Calculated properties

[r²SCAN] BaFe2O6 in P-31m (remark: not the ground state): crystallographic density Dx = 4.768 g/cm^3, mean distance to the closest neighbouring atom = 1.929 angstrom, unit-cell edge length a = 4.895 angstrom, cell length c = 5.790 angstrom, mean Fe–neighbor distance (6 nearest neighbors) = 1.839 angstrom